Computed values

formula & space group & theory & remark & calculated band gap [eV] \\
\hline
VTi$_{2}$HfO$_{8}$ & Cm & GGA-PBEsol & doubtful: the gap is so narrow that the bands may be crossed or inverted & 0.1 \\